Computed values

S4 Sn1 W1 [P6̄m2] / r2SCAN+D3(BJ)-ATM / calculated energy gap 0.2 eV